SmCrTeO6 [P-31c]; PBE0 (remark: 4f levels left out); calculated band gap E_g: 5.35 eV